First-principles data

crystal & space group & theory & result \\
\hline
TiCoGa2 & Cmcm & DFT (r2SCAN) & mean Ti Bader volume 10.9 Å3; mean Co Bader volume 14.5 Å3; mean Ga Bader volume 15.2 Å3 \\
Cu₃FeZr₄ & P4/mmm, No. 123 & DFT (r2SCAN) & net magnetic moment μ 0.15 Bohr magnetons per atom \\
AlAu₂YZn & I-4m2, No. 119 & DFT (r2SCAN) & unscreened Drude plasma energy 6.46 eV; smallest principal Drude plasma energy ħω_p 5.43 eV; lowest plasmon energy 12.29 eV; plasmonic figure of merit −ε′/ε″ at 633 nm 1.3; total solar absorptance of an opaque surface 31 %; visible transmittance T_vis at a film thickness of 10 nm 43 % \\
La3Mg9Ag2 & Immm & DFT (r2SCAN) & PDOS(EF) of lanthanum 5d orbitals per eV per atom of La 1.71; PDOS(EF) of lanthanum 4f orbitals per eV per atom of La 0.13; PDOS(EF) of silver 4d orbitals per eV per atom of Ag 0.047 \\
HfK₃S₆U₂ & C2/m, No. 12 & DFT (r2SCAN) & PDOS(EF) of uranium 6d orbitals per eV per atom of U 0.77; PDOS(EF) of uranium 5f orbitals per eV per atom of U 0.25; PDOS(EF) of hafnium 5d orbitals per eV per atom of Hf 1.17; PDOS(EF) of sulfur 3p orbitals per eV per atom of S 0.076 \\
TiPd3 & P63/mmc & DFT (r2SCAN) & formation energy from the elements -0.64 eV per atom \\
EuPdSi & P2₁3, No. 198 & DFT (r2SCAN) & net magnetic moment μ 2.32 Bohr magnetons per atom \\
CuGeS₇Y₃ & P6₃, No. 173 & DFT (r2SCAN) & Vzz at the Y nucleus -5.42 ×10²¹ V/m²; asymmetry parameter η of the Y EFG tensor 0.67; Vzz at the Cu nucleus 9.16 ×10²¹ V/m²; asymmetry parameter η of the Cu EFG tensor 0.00; magnitude of the Cu quadrupole coupling constant 48.7 MHz; maximum copper nuclear quadrupole resonance (NQR) frequency 24.4 MHz \\
Bi₂InO₆Sc & R3, No. 146 & DFT (r2SCAN) & bulk modulus divided by modulus of rigidity 2.37; speed of longitudinal sound waves 4.14 km s⁻¹; transverse speed of sound 2.15 km s⁻¹; average sound velocity 2.41 km s⁻¹; θ_Debye 296 K; minimum lattice thermal conductivity 0.80 W/(m K) \\
Au₃CuTe₂ & R-3m, No. 166 & r2SCAN+rVV10 & convex hull distance ΔE_hull 88 meV per atom; crystal binding energy relative to isolated atoms 3.41 eV per atom; D_calc 9.38 g/cm3; energy of formation including the spin-orbit interaction 0.040 eV per atom \\
Au₂LaSn₃ & C2/m, No. 12 & DFT (r2SCAN) & Vzz at the La nucleus -4.17 ×10²¹ V/m²; asymmetry parameter η of the La EFG tensor 0.79; magnitude of the La quadrupole coupling constant 20.8 MHz; maximum lanthanum nuclear quadrupole resonance (NQR) frequency 4.16 MHz \\
GeNb₄Ni & P4/mcc, No. 124 & DFT (r2SCAN) & Im ε_inter at ħω = 0.5 eV 72; Im ε_inter at ħω = 0.75 eV 50; Im ε_inter at ħω = 1 eV 48; Im ε_inter at ħω = 1.25 eV 42; Im ε_inter at ħω = 1.5 eV 38; Im ε_inter at ħω = 2 eV 29 \\